Q: What does DFT-r2SCAN give for Hf2CuAs in No. 11?
A: The shear modulus is 88 GPa and the Young's modulus of elasticity is 221 GPa.

Task: estimate the DFT-r2SCAN result for L10 TiGa.
Answer: shear modulus 81 GPa and Young's modulus of elasticity 201 GPa

Task: estimate the DFT-r2SCAN result for Sc3C in No. 166.
Answer: shear modulus 33 GPa and Young's modulus of elasticity 87 GPa

Q: What does DFT-r2SCAN give for Bi4RhGe5O18 in No. 1?
A: The shear modulus is 35 GPa and the Young's modulus of elasticity is 87 GPa.

Task: estimate the DFT-r2SCAN result for MgHf2Pt2 in No. 127.
Answer: shear modulus 50 GPa and Young's modulus of elasticity 135 GPa

Task: estimate the DFT-r2SCAN result for Sr2Ge2Se5 in P21/c.
Answer: shear modulus 19 GPa and Young's modulus of elasticity 47 GPa

Q: What does r2SCAN+rVV10 give for Mg2Ga2Te5 in No. 164?
A: The shear modulus is 18 GPa and the Young's modulus of elasticity is 46 GPa.

Q: What does r2SCAN+rVV10 give for Na2Sn(OH)6 in No. 148?
A: The shear modulus is 24 GPa and the Young's modulus of elasticity is 59 GPa.